Calculated properties

crystal, method, closest Te separation at the diffusion saddle point (lowest-barrier hop) [Å], height above the topmost atom of the clean surface at the saddle point of the lowest-barrier hop [Å], Bader partial charge at the lowest-barrier hop's transition state [e], "absolute value of the Hirshfeld-projected spin moment on the adatom, easiest-hop TS [μ_B]"
lone sodium adatom on monolayer MoTe2, r2SCAN+rVV10, 2.99, 2.33, 0.88, 0.00